At the r2SCAN level, the (001) O5Te2 surface (P2_1) shows a surface energy of 0.54 J/m². At the r2SCAN level, the (10-1) eta6-Cu5Sn4 surface (C2) shows a surface energy of 0.86 J/m².